- cubic Zr2Fe3Ni(111) (P-43m): r2SCAN surface energy 2.24 J/m2